Crystal; System; Method; Quadrupole coupling eQVzz/h of ⁶⁷Zn [MHz]; Field-gradient asymmetry η; Net spin on the atom (in its Voronoi cell) [electrons]; Net s spin on the atom (in its PAW sphere) [electrons]; Net p spin on the atom (in its PAW sphere) [electrons]; Net d spin on the atom (in its PAW sphere) [electrons]
wurtzite OZn; Al_Zn–V_Zn center, charge 0, spin 1/2, about C1 symmetry, nucleus: Zn with 4 O at 1.93 to 2.01 Å, 2.01 Å from the atom with the most spin; DFT-HSE06; 17.4; 0.13; 0.007; -0.004; -0.007; 0.018